DFT results

copper aluminum disulfide (110) on a calcium telluride (100) substrate was studied in r²SCAN+rVV10 with HSE06 band edges, where its valence offset (film less substrate) equals -0.65 eV and its conduction offset (film less substrate) equals 0.46 eV.

Within r²SCAN+rVV10 with HSE06 band edges, Zr$_3$GeO$_8$(001) on an antimony triiodide (10$\bar{1}$1) substrate is found to have a valence offset (film less substrate) of -2.74 eV and a conduction offset (film less substrate) of 0.79 eV.

the Ti$_2$GaN(0001)/IrGe$_4$(0001) interface was studied in r²SCAN+rVV10, where its work of separation equals 4.22 J/m², its shortest distance across equals 2.55 Å and its contact potential equals 0.33 eV.

a Sr$_3$La electrode on a-Al$_2$O$_3$ was studied in r²SCAN (remark: a learned potential made the glass), where its work function of the parted electrode equals 2.523 eV.